AgAlS2 (P3m1) (+3.38% shear strain between [0001] and [11-20]) was studied in r2SCAN meta-GGA, where its energy relative to the unstrained cell equals 1.420 meV/atom and its shear stress equals 0.739 GPa.

Within HSE12s, 4H-SiC (P63mc) is found to have a calculated band gap of 3.16 eV. In experiments on SiC (P63mc), the band gap is 3.23 eV (4H, 300 K).

Within PBEsol+SOC, LaAgZn2 (F-43m) is found to have a calculated band gap of 0.00 eV.

AgCu2I4 (P-42m) (+2.4% biaxial strain in the (001) plane, other dimensions held) was studied in PBEsol+D3(BJ), where its density of states within about 0.2 eV of the Fermi level equals 0.905 states/eV per atom.

Within DSH, Rb2SrCd2O4 (C2/m) is found to have a calculated smallest direct gap of 4.107 eV.

TaIrPtZn (I-4m2) was studied in PET-OMat-S (machine-learned potential), where its energy of formation equals -0.58 eV/atom.

CaCu2 (Imma) was studied in r2SCAN+D3(BJ) (remark: doubtful: it includes the strain energy of another functional's geometry), where its energy of formation equals -0.07 eV/atom.

Within DFT (PBEsol), FeAl2Si (P63/mmc) is found to have a density of states within about 0.2 eV of the Fermi level of 0.360 states/eV per atom, a shear modulus (Hill average) of 68.78 GPa, a Young's modulus (Hill average) of 179.9 GPa, an elastic constant C11 of 270.4 GPa, an elastic constant C12 of 190.5 GPa and an elastic constant C13 of 52.79 GPa.

Within DFT (PBEsol), LiVF6 (C2/m) (+1.2% uniaxial strain along [001]) is found to have a volume of 13.6 Å³/atom.

Within HSE06 hybrid DFT, K3Bi3TeS2Se3 (Cm) is found to have a calculated band gap of 1.74 eV.

Within optPBE-vdW, Ti3Mo2Pt (P4/mmm) is found to have a bulk modulus of 178 GPa.

RbLiAg2Te2 (P-3m1) was studied in DFT (PBEsol), where its mean electron mass equals 0.10 m_e.

Within optB88-vdW, W2Mo2Ge3Si5 (P4mm) is found to have a volume of 14.6 Å³/atom.

SnGe2Pb2 (Cm) was studied in PET-MAD-S 1.6 (machine-learned potential), where its lowest optical phonon at the zone centre (negative if imaginary) equals 21.44 cm⁻¹.

Within SOGGA, Cd4MgSeTe4 (I-4m2) is found to have a mean electron mass of 0.08 m_e.

Within r2SCAN meta-GGA, ordered InP0.5As0.5 (Pmn21) is found to have an energy of formation of -0.38 eV/atom.